Ti adatom on freestanding 1L-WS2 (2H, biaxial strain ε = +4%)
functional: r2SCAN+rVV10
remark: not checked against measurements
binding energy of the free neutral atom to the sheet (positive if bound): 2.90 eV

K adatom on free-standing monolayer 2H-MoS2
functional: hybrid DFT (HSE06)
remark: depends on the cell's size; not checked against measurements
binding energy of the free neutral atom to the sheet (positive if bound): 1.64 eV

Cl adatom on freestanding monolayer 1T-SnS2
functional: rev-vdW-DF2
remark: not checked against measurements
binding energy of the free neutral atom to the sheet (positive if bound): 0.97 eV

Ti adatom on free-standing monolayer 2H-WSe2
functional: r2SCAN+rVV10
remark: the same atoms are lower as another defect; not checked against measurements
binding energy of the free neutral atom to the sheet (positive if bound): 1.56 eV

Te adatom on free-standing monolayer 2H-MoTe2
functional: r2SCAN+rVV10
remark: not checked against measurements
binding energy of the free neutral atom to the sheet (positive if bound): 1.35 eV

Cr adatom on free-standing monolayer 2H-MoSe2
functional: r2SCAN+rVV10
remark: not checked against measurements
binding energy of the free neutral atom to the sheet (positive if bound): 1.16 eV